Calculated properties

When Lu2SSe2 [No. 71] (-2% uniaxial strain along [001]) is calculated with mTASK, the CBM effective mass is 0.41 m₀.
We ran MACE-MPA-0 (machine-learned potential) on CaAuGa6 intermetallic [No. 123] and found that its ΔH_f is -0.3 eV atom⁻¹.
We ran r2SCAN-L on CoPdNi3 intermetallic [No. 44] (+2.4% uniaxial strain along [001]) and found that its total magnetic moment per atom is 0.8 μ_B/atom.
We ran r2SCAN meta-GGA on TiRuRhAl [F-43m] and found that its G_VRH is 133.8 GPa, its VRH Young's modulus is 335.4 GPa, its elastic stiffness c11 is 422.3 GPa, its elastic stiffness c12 is 129.3 GPa, its elastic stiffness c44 is 125.9 GPa and its isotropic Poisson ratio (VRH) is 0.254.
We ran optB86b-vdW on UFe2P2 (uranium iron phosphide) [No. 129] and found that its total magnetic moment per atom is 0.1 μ_B/atom.
We ran SevenNet-l3i5 (machine-learned potential) on Ga2HfO5 [Cmcm] and found that its compression modulus is 145 GPa.
When Li2GeTe3 [No. 44] is calculated with r2SCAN meta-GGA, the V/N is 30 Å³ per atom.
We ran BLYP on manganese aluminum [No. 123] and found that its total magnetic moment per atom is 1.1 μ_B/atom.
When In2BiTe (indium bismuth telluride) [No. 123] is calculated with HISS, the V/N is 30 Å³ per atom.
We ran PBEsol+SOC on HfCr2N (hafnium chromium nitride) [No. 65] and found that its DOS within ~0.2 eV of E_F is 0.955 states/eV per atom.
When MgAu2Ga [Fm-3m] (+2.4% biaxial strain in the (001) plane) is calculated with DFT-LDA (remark: doubtful), the Fermi-surface average of v_F is 10.07 10⁵ m/s.
When SnTe2 [Pa-3] (+3% biaxial strain in the (111) plane) is calculated with DFT (PBEsol), the E_strain is 1.819 meV atom⁻¹ and the average of the two in-plane principal stresses (tension taken as positive) is 0.354 GPa.
We ran HSE06 hybrid DFT on CaSn2S3 (calcium tin sulfide) [No. 164] (at 1.5 GPa) and found that its computed smallest direct gap is 0.825 eV and its median optical transition energy is 4.235 eV.
We ran MS-PBEl on Hf4AlC3 [P63/mmc] (+0.5% biaxial strain in the (11-20) plane) and found that its computed E_g is 0.0 eV.
We ran HSEsol on AgAlSiS4 [C2] and found that its computed E_g is 3.1 eV.
When C4H20Cl6Ir2O6 [P-1] (+3% uniaxial strain along [100], other dimensions held) is calculated with HSE06+D3, the mean nearest-neighbor separation is 1.288 angstrom, the shortest C–neighbor distance in the first coordination shell is 1.081 angstrom and the longest C–neighbour distance in the first coordination sphere is 1.091 angstrom.